DFT results

Q: What does r²SCAN give for Zn at the coincidence interface of Rh(111) with Si-terminated 3C-SiC(111) (substituting on the most open Rh site, one solute atom per 0.75 nm², matched at 4:3 surface cells, rotated by 30°, SiC strained by 0.7% and 0.7%) (remark: not checked against measurements; an idealized interface, with no sites tried inside the SiC)?
A: The E_seg vs. substitutional solute in bulk Rh (E_seg < 0: segregation favored) is 0.18 eV.

Q: What does HSE06 on r2SCAN geometries give for an O atom (bonded to 3 Ga; 3.57 Å from the defect) at an O vacancy with one H 2.5 Å away (charge -1; as H on metal; the missing O was bonded to 3 Ga; the metals nearest to the vacant site are Ga at 1.1 Å, Ga at 1.6 Å, Ga at 2.5 Å, Ga at 3.1 Å and Ga at 3.4 Å) in amorphous Ga2O3 (remark: such values missed their lab check; a learned potential made the glass; metals trap two of the electrons)?
A: The ¹⁷O quadrupole coupling C_Q (eQV_zz/h) is 6.29 MHz.

Task: estimate the r²SCAN result for diffusion of the pair of substitutional P and a vacancy on Ni sites along the Σ5 (310)[001] symmetric tilt grain boundary in CsCl-type NiAl (remark: not checked against measurements; a path might leave an antisite behind; a lower path may exist).
Answer: barrier height for diffusive migration along [1-30] 4.09 eV, lowest-direction migration energy relative to bulk -0.60 eV and migration barrier in the easiest direction minus the bulk's, plus the segregation energy -2.88 eV

Task: estimate the BEEF-vdW on rescaled rev-vdW-DF2 geometries result for out-diffusion of phosphorus at the stepped (211) surface of rhodium (1.4 P·nm⁻², most stable 2.15–4.3 Å subsurface site → most stable surface site) (remark: not checked against measurements; a host atom moved far off its site; metastable, as a structure with a displaced host atom lies lower; a lower route may have been missed; not the effective barrier, as the route passes a lower minimum that would trap the atom).
Answer: energy of the saddle point relative to the starting site, without zero-point energy 0.52 eV

Q: What does r2SCAN with spin–orbit coupling give for orthorhombic CaIn4Ni (space group Cmcm, #63) (remark: not checked against measurements)?
A: The product of bulk resistivity and electron mean free path for current along a, with constant mean free path is 12.4 ×10⁻¹⁶ Ω m², the ρ₀λ product along b (constant mean free path approximation) is 22.0 ×10⁻¹⁶ Ω m², the c-axis ρ₀λ figure of merit in the constant-mean-free-path approximation is 17.4 ×10⁻¹⁶ Ω m² and the orientation-averaged ρ₀λ figure of merit in the constant-mean-free-path approximation is 16.3 ×10⁻¹⁶ Ω m².

Task: estimate the r2SCAN with a full core hole result for an O atom (of a hydroxyl; neighbours Ga at 1.86 Å (which has 4 O), Zn at 1.93 Å (4 O); H at 1.001 Å; 1.0 Å from the defect) at interstitial H (charge +1; as a hydroxyl; nearest metals Zn at 2.3 Å, Ga at 2.4 Å, Zn at 2.6 Å, Zn at 2.8 Å and Ga at 3.1 Å) in amorphous oxide of Ga and Zn in the atomic ratio 2:1 (1 eV broadening, energies calibrated against the measured ZnO peak) (remark: not checked against measurements; a learned potential made the glass).
Answer: X-ray absorption cross section at the single peak of the oxygen K edge 1.50 Mb

Task: estimate the r2SCAN+rVV10 result for a dangling bond of Ge3≡Ge• type near the Ge(001)/GeO2 interface (0.9 Å into the Ge from interface 1, total charge 0, reaction: Ge• + HCl → Ge-Cl + H) (remark: one path at one site in one model; an end point may not be fully relaxed; may include a change elsewhere in the stack; not checked against measurements).
Answer: Ea,fwd 1.47 eV, barrier height for the reverse reaction 0.26 eV and reaction energy ΔEr (EFS − EIS) 1.21 eV

Task: estimate the r2SCAN+rVV10 result for the reaction Ti* + 4 Htfac(g) → Ti vacancy holding 4 H + Ti(tfac)4(g) (tfac = trifluoroacetylacetonate) at a top Ti atom (originally bonded to 5 O) on bare rutile TiO2(110) (1.15 nm² cell) (remark: this method missed its lab check on which materials etch; sensitive to the slab's thickness).
Answer: overall reaction energy per removed atom -1.51 eV

Q: What does DD-RSH-CAM + a hydrogenic model with r2SCAN's band mass give for a P interstitial defect (P_i) in alpha-tin monoxide (remark: an unsure finite-size correction; a lower state may be missing; the host's gap may be too wide; this method missed its lab check)?
A: The (1−/0) defect level below the bottom of the conduction band is 0.45 eV.

Q: What does r2SCAN+rVV10 on rescaled rev-vdW-DF2 geometries give for N in place of one Sc atom in the top plane of the Sc-terminated ScSi(010) surface (axes c < a < b, N relaxes off the site) (remark: the same calculation in rev-vdW-DF2 missed its lab check on pure metals; metastable, as the impurity lies lower away from the site)?
A: The substitution energy of N for Sc (N referenced to gas-phase NH3 minus 3/2 H2, Sc to solid Sc) is 2.43 eV.

Q: What does HSE06 ΔSCF give for an O atom (bonded to 2 Si at 1.59 to 1.60 Å with an angle of 138°; 4.8 Å from the defect's centre; 5.1 Å into the amorphous SiO2 from the interface at the Si face (0001) of 4H-SiC) at an O vacancy (charge 0; 2.3 Å into the amorphous SiO2 from the interface at the C face (000-1) of 4H-SiC) in a stack of nitrided SiO2 on the polar faces of 4H-SiC (remark: atoms' shifts narrowly missed their lab check; one small model of the interface)?
A: The O 1s XPS peak shift toward higher binding energy from the average position inside the amorphous SiO2 before the defect is introduced is -0.21 eV.

Q: What does HSE06 on r2SCAN+rVV10 geometries give for polar orthorhombic (Pca21) Hf0.5Zr0.5O2 with Lu on 6.25% of the cation sites and compensating vacancies on 1.56% of the O sites ((111) film at 0% biaxial strain, one quasi-random Hf15Zr15Lu2O63 cell, uniform polarization reversal through the tetragonal structure)?
A: The calculated band-gap energy (at the transition state) is 5.38 eV.

Q: What does HSE give for C on O's site next to Ga on Al's site in alpha-Al2O3 (space group R-3c) (charge +3, spin 1/2, about C1 symmetry, nucleus: O with 1 C at 1.40 Å and 3 Al at 1.90 to 2.21 Å, 1.4 Å from the atom with the most spin)?
A: The a_iso(¹⁷O) is -9.44 MHz, the ¹⁷O anisotropic HFCC A_aniso (A∥ = A_iso + 2A_aniso) is -15.5 MHz, the ¹⁷O NQCC is -7.89 MHz, the quadrupole asymmetry parameter is 0.50, the spin-up minus spin-down electron count in the atom's Voronoi cell is 0.081 electrons and the s-projected spin magnetization within the atom's PAW sphere is 0.001 electrons.

Task: estimate the rev-vdW-DF2//r2SCAN+rVV10 result for the removal of one surface atom as InCl3(g) on Cl/InP(110) with 5.4 Cl atoms nm⁻² adsorbed on the originally clean surface (lateral cell area of 1.47 nm²) (remark: not checked against measurements; a rebuilt layer, which a real surface needn't reach; an upper bound).
Answer: ΔE_rem (minimum over sites found, any ligands supplied by the surface) 3.68 eV

Q: What does PBEsol at r2SCAN's lattice give for N on C's site next to Si on C's site in C (space group Fd-3m) (charge -1, Cs symmetry, local vibrational mode: the 2nd highest of 2)?
A: The harmonic vibrational frequency is 1353 1/cm.

Q: What does HSE06-D3(BJ)//r2SCAN+rVV10 give for the reaction S (adatom) + Ge (top layer) → S (top layer) + Ge (adatom) (an adatom's exchange into the top layer) on clean Ge(001)-2x1 (2.56 nm² slab cell) (remark: not checked against measurements)?
A: The activation energy Ea is 1.21 eV and the reverse reaction barrier measured from an intermediate is 0.87 eV.